First-principles data

## CuAuS4 (P2/c), valence-band holes
HSE06 + spin-orbit coupling results
max. power factor/τ (Seebeck magnitude ≥ 100 μV/K, T = 300 K): 7.3 ×10¹⁰ W/(m K² s)
max. power factor/τ (Seebeck magnitude ≥ 100 μV/K, T = 600 K): 27 ×10¹⁰ W/(m K² s)

## CaZn2N2 (P-3m1), conduction electrons
HSE06 + spin-orbit coupling results
(S²σ/τ)_max at room temperature: 1.7 ×10¹⁰ W/(m K² s)
(S²σ/τ)_max at T = 600 K: 4.7 ×10¹⁰ W/(m K² s)
(S²σ/τ)_max at T = 900 K: 8.5 ×10¹⁰ W/(m K² s)

## NaBaBi (P-62m), conduction electrons
r²SCAN + spin-orbit coupling results
remark: The undoped crystal's own electrons and holes change the coefficient by 10 μV/K or more up to 10¹⁸ per cm³ at 900 K, and the second set's often at heavier doping and lower temperature too. Those values hang on the gap, and on giving electrons and holes the same relaxation time. r2SCAN usually makes a gap too narrow. HSE06 gives these bands a gap of 0.47 eV
(S²σ/τ)_max at room temperature: 3.9 ×10¹⁰ W/(m K² s)
(S²σ/τ)_max at T = 600 K: 11 ×10¹⁰ W/(m K² s)
(S²σ/τ)_max at T = 900 K: 19 ×10¹⁰ W/(m K² s)

## Ag2MgSnTe4 (I-42m), holes
HSE06 + spin-orbit coupling results
max. power factor/τ (Seebeck magnitude ≥ 100 μV/K, T = 600 K): 18 ×10¹⁰ W/(m K² s)